r2SCAN on r2SCAN+rVV10 geometries run on pristine NiSi(010) in the Pnma setting with b as the smallest lattice parameter, intact adsorbed SiH4, coverage 0.89 per nm² (remark: the thin slab distorts; the surface is metastable, as it has a lower form; at best metastable, as a reacted form is lower) finished: WF after adsorption = 4.63 eV